Computed values

compound & space group & case & functional & remark & magnetic moment [μB/atom] \\
\hline
TiMn2Al & Fm-3m, No. 225 & (110) face, 4.2 Å thick & TM & doubtful & 1.0 \\
Mn2ZrGe2 & I4/mmm, No. 139 & (100) face, 5.6 Å thick & HSE06 & - & 1.5 \\
UPS & P4/nmm, No. 129 & (100) face, 11.1 Å thick & GGA-PBEsol & - & 0.7 \\
Ni3Fe & P4/nmm & (100) surface, 7.3 Å film & SOGGA & - & 1.2 \\
NpSeO5 & P21/m, No. 11 & - & PBEsol+SOC & - & 0.1 \\
ScFe6Ge6 & P6/mmm & (10-11) surface, 3.8 Å film & LDA+SOC & not the ground state & 0.7 \\
WCo2Pt & I-4m2, No. 119 & (100) face, 5.5 Å thick & HSE06 & - & 1.0 \\
Co2PtNi2 & I4/mmm, No. 139 & (110) face, 5.5 Å thick & GGA-PBEsol & - & 1.1 \\
Mn4GaAl5 & C2/m, No. 12 & (100) face, 17.7 Å thick & AM05 & - & 1.0 \\
CoPd7Pt & Imm2, No. 44 & - & OFR2 & - & 0.5 \\
FePd3Cu & Cmcm & (001) surface, 5.8 Å film & GGA-PBEsol & - & 0.9 \\
CsCaMnCl6 & C2, No. 5 & (100) face, 10.4 Å thick & LDA & - & 0.4 \\
Ru2Co3Ni5Ag6 & P1, No. 1 & - & BEEF-vdW & - & 0.5 \\
Mn2ZnC & R3m, No. 160 & - & LDA & - & 0.8 \\
V3Fe2 & P4/mmm, No. 123 & (110) face, 8.1 Å thick & GGA-PBEsol & - & 0.0 \\
RhCoPt2 & R-3m, No. 166 & - & LDA & - & 0.5 \\